First-principles data

Mo₃SiGe₅ (C2) by hybrid DFT (HSE06) (remark: doubtful: it includes the strain energy of another functional's geometry) -> excess enthalpy over a mechanical mixture of P6222 MoSi₂ and P6222 MoGe₂ 14.49 meV atom⁻¹